DFT results

r2SCAN+D3(BJ) gives AuCl2Cu in P4/mmm (remark: doubtful: it includes the strain energy of another functional's geometry) a ΔH_f of -0.1 eV atom⁻¹.
PBEsol predicts that Ba2BiO6Ta in P4/mmm (pressurized to 5 GPa) has a volume of 15 A^3/atom.